Computed values

* pyrochlore Tb$_{2}$Ge$_{2}$O$_{7}$, fluorine on the oxygen site: the study of a defect in HSE06 (with r2SCAN+rVV10's lattice and size correction) (remark: 4f levels left out) ionisation energy of the F donor (E$_{CBM}$ − E$_{D}$) from HSE06 0.14 eV, defect acceptor ionization energy E$_{A}$ − E$_{V}$ calculated with HSE06 5.01 eV, deepest defect energy level above the VBM or below the CBM, whichever is closer (DFT-HSE06) 0.14 eV
* scheelite-type MoSrO$_{4}$ in I4$_{1}$/a, fluorine on the oxygen site: the study of a defect in HSE06 (with r2SCAN's lattice and size correction) ionisation energy of the F donor (E$_{CBM}$ − E$_{D}$) from HSE06 1.73 eV, deepest defect energy level above the VBM or below the CBM, whichever is closer (DFT-HSE06) 1.73 eV